DFT results

| Formula | Symmetry | Functional | Magnetic moment per atom [μ_B/atom] |
|---|---|---|---|
| RbNdTe2 | R-3m | WC | 0.75 |